Compound & Space group & Case & Functional & Remark & Valence band maximum below the vacuum level [eV] & expt. \\
\hline
(0001) α-gallium(III) oxide surface & - & d_slab = 6.7 Å & DFT (PBEsol) & - & 7.20 & - \\
(010) monoclinic C1 Ge1 Si4 surface & Cm & d_slab = 7.2 Å & DFT-LDA & - & 5.08 & - \\
tetragonal F1 I1 Sr1 & P4/nmm & free-standing 2D crystal, 1-layer-thick film & PBE+D3(BJ) & - & 6.72 & - \\
ordered W₀.₅Mo₀.₅S₂ & - & vanadium-on-W substitution in a sheet, site fraction 1/6 & HSE06 hybrid DFT & doubtful & 6.17 & - \\
orthorhombic hafnia (HfO₂) & Pca2₁ & (100) slab, d_slab = 7.8 Å & DFT (PBEsol) & - & 7.24 & - \\
(010) orthorhombic Cd2 Te3 Zn1 surface & Imm2 & d_slab = 13.5 Å & DFT (PBEsol) & - & 5.16 & - \\
Ga3AsSb2 & I-4m2 & (100) surface, 4.2 Å film & PBE+D3(BJ) & - & 4.76 & - \\
(110) zinc-blende gallium arsenide surface & - & d_slab = 6.0 Å & HSE03 & - & 5.28 & ionisation energy 5.56 eV ((110) face) \\
(010) orthorhombic C6 Li1 Na5 surface & Imm2 & d_slab = 18.2 Å & r2SCAN meta-GGA & - & 4.90 & - \\
Na2S & Pnma & (001) surface, 16.6 Å film & DFT (PBEsol) & - & 3.94 & - \\
(100) orthorhombic Ge1 Si5 surface & Imm2 & H-terminated 7.8 Å slab & DFT (PBE) & - & 4.58 & - \\
(110) chalcopyrite copper gallium diselenide surface & I4̄2d & d_slab = 4.0 Å & DFT (PBE) & - & 5.57 & - \\